cyclo[CCCH₂CH₂CCCH₂CH₂]* → cyclo[CCCH₂CH₂CCCH₂CH]* + H* on Ir(100) by harmonic transition-state theory on RPBE//rev-vdW-DF2 → base-10 logarithm of the forward reaction rate constant in s⁻¹ at 200 °C 5.4, base-10 logarithm of the forward reaction rate constant in s⁻¹ at 300 °C 6.8, base-10 logarithm of the forward reaction rate constant in s⁻¹ at 400 °C 7.8, log10 of the site-normalized backward rate constant in s⁻¹ at unit coverages, 300 °C 4.9
CH₃O* → HCHO* + H* on Hf/N-terminated HfN(100) by harmonic transition-state theory on rev-vdW-DF2 (remark: this method missed its lab check on barriers) → base-10 logarithm of the forward reaction rate constant in s⁻¹ at 200 °C -1.6, base-10 logarithm of the forward reaction rate constant in s⁻¹ at 300 °C 0.7, base-10 logarithm of the forward reaction rate constant in s⁻¹ at 400 °C 2.4, log10 of the site-normalized backward rate constant in s⁻¹ at unit coverages, 300 °C 3.9
cyclo[CH₂CH₂CH₂CH₂CH]* → cyclo[CH₂CH₂CH₂CHCH]* + H* on Rh(100) by harmonic transition-state theory on RPBE//rev-vdW-DF2 → base-10 logarithm of the forward reaction rate constant in s⁻¹ at 200 °C 10.3, base-10 logarithm of the forward reaction rate constant in s⁻¹ at 300 °C 10.7, base-10 logarithm of the forward reaction rate constant in s⁻¹ at 400 °C 11.0, log10 of the site-normalized backward rate constant in s⁻¹ at unit coverages, 300 °C 7.4
the reaction SiH3CH3* → SiH2CH3* + H* on Co/Si-terminated CoSi(100) precovered with 3.4 CH2CHCH2 per nm², 1.17 nm² cell by harmonic transition-state theory on r2SCAN+rVV10//rev-vdW-DF2 (remark: the same calculation in rev-vdW-DF2 missed its lab check on clean surfaces' barriers; the layer rearranges into a higher form than its reference, and a lower one may exist; the barrier may be too high, as the path starts above the reactants' lowest state; the slab's lower magnetic state isn't used) → base-10 logarithm of the forward reaction rate constant in s⁻¹ at 200 °C 10.0, base-10 logarithm of the forward reaction rate constant in s⁻¹ at 300 °C 10.5, base-10 logarithm of the forward reaction rate constant in s⁻¹ at 400 °C 10.9, log10 of the site-normalized backward rate constant in s⁻¹ at unit coverages, 300 °C 9.6
reaction AlCpCl2* → AlCpCl* + Cl* on Al-terminated D023-ZrAl3(110) by harmonic transition-state theory on r2SCAN+rVV10//rev-vdW-DF2 (remark: the same calculation in rev-vdW-DF2 missed its lab check on barriers) → base-10 logarithm of the forward reaction rate constant in s⁻¹ at 200 °C 11.7, base-10 logarithm of the forward reaction rate constant in s⁻¹ at 300 °C 11.9, base-10 logarithm of the forward reaction rate constant in s⁻¹ at 400 °C 12.0, log10 of the site-normalized backward rate constant in s⁻¹ at unit coverages, 300 °C 11.4, reactive sticking coefficient at 300 °C (log10) 0.0
elementary step MoOF₄* → MoF₄* + O* on H-covered Mo(110) with 10.7 preadsorbed H atoms per nm², 1.12 nm² cell by harmonic transition-state theory on RPBE//rev-vdW-DF2 (remark: may be too fast, as any rise to the separated fragments isn't counted) → base-10 logarithm of the forward reaction rate constant in s⁻¹ at 200 °C 9.8, base-10 logarithm of the forward reaction rate constant in s⁻¹ at 300 °C 10.4, base-10 logarithm of the forward reaction rate constant in s⁻¹ at 400 °C 10.8, log10 γ (reaction probability per gas-phase collision with the surface, no blocking by the layer, 300 °C) 0.0
elementary step HCOOH* → HCOO* + H* on the Ru(101̄5) surface precovered by 1.2 chd nm⁻², 1.69 nm² cell, chd: 1,3-cyclohexadiene by harmonic transition-state theory on RPBE//rev-vdW-DF2 → base-10 logarithm of the forward reaction rate constant in s⁻¹ at 200 °C 13.0, base-10 logarithm of the forward reaction rate constant in s⁻¹ at 300 °C 13.1, base-10 logarithm of the forward reaction rate constant in s⁻¹ at 400 °C 13.1, log10 of the site-normalized backward rate constant in s⁻¹ at unit coverages, 300 °C 0.5
CH₃C* → CH₂C* + H* on Al/Ru-terminated RuAl(110) by harmonic transition-state theory on optB88-vdW//rev-vdW-DF2 (remark: the same calculation in rev-vdW-DF2 missed its lab check on barriers) → base-10 logarithm of the forward reaction rate constant in s⁻¹ at 200 °C 6.0, base-10 logarithm of the forward reaction rate constant in s⁻¹ at 300 °C 7.1, base-10 logarithm of the forward reaction rate constant in s⁻¹ at 400 °C 7.9, log10 of the site-normalized backward rate constant in s⁻¹ at unit coverages, 300 °C 8.2
the reaction NH* + O* → OH* + N* on Si/Ti-terminated C54-TiSi2(131) (axes a < b < c) by harmonic transition-state theory on RPBE//rev-vdW-DF2 → log10 of the forward reaction rate per site in s⁻¹ at unit coverages and 200 °C -6.6, log10 of the forward reaction rate per site in s⁻¹ at unit coverages and 300 °C -3.1, log10 of the forward reaction rate per site in s⁻¹ at unit coverages and 400 °C -0.7, log10 of the site-normalized backward rate constant in s⁻¹ at unit coverages, 300 °C 1.5
the reaction SiH3CH3* → SiH2CH3* + H* on Si-terminated tetragonal MoSi2(112) precovered with 5.6 I per nm², 1.24 nm² cell by harmonic transition-state theory on optB88-vdW//rev-vdW-DF2 (remark: the same calculation in rev-vdW-DF2 missed its lab check on clean surfaces' barriers; the surface itself rearranges; the barrier may be far too high, as the path may not begin at the reactant's lowest pose; the layer rearranges into a higher form than its reference, and a lower one may exist; the search may have missed a lower arrangement of the layer) → base-10 logarithm of the forward reaction rate constant in s⁻¹ at 200 °C 0.4, base-10 logarithm of the forward reaction rate constant in s⁻¹ at 300 °C 2.4, base-10 logarithm of the forward reaction rate constant in s⁻¹ at 400 °C 3.9
reaction Al(acac)* → Al* + acac* on Al/Cu-terminated θ-CuAl2(101), acac: acetylacetonate by harmonic transition-state theory on rev-vdW-DF2 (remark: this method missed its lab check on barriers; DFT didn't follow the whole path) → base-10 logarithm of the forward reaction rate constant in s⁻¹ at 200 °C 5.9, base-10 logarithm of the forward reaction rate constant in s⁻¹ at 300 °C 7.3, base-10 logarithm of the forward reaction rate constant in s⁻¹ at 400 °C 8.3, log10 of the site-normalized backward rate constant in s⁻¹ at unit coverages, 300 °C 7.5
breakup of surface-bound SiH₂I into an adsorbed SiH₂ fragment and one iodine adatom on the scandium/silicon-terminated (010) face of ScSi (c the shortest axis, b the longest) by harmonic transition-state theory on r2SCAN+rVV10//rev-vdW-DF2 (remark: the same calculation in rev-vdW-DF2 missed its lab check on barriers; a bond is so stretched that an adsorbate may be little more than its pieces) → base-10 logarithm of the forward reaction rate constant in s⁻¹ at 200 °C 11.8, base-10 logarithm of the forward reaction rate constant in s⁻¹ at 300 °C 12.0, base-10 logarithm of the forward reaction rate constant in s⁻¹ at 400 °C 12.2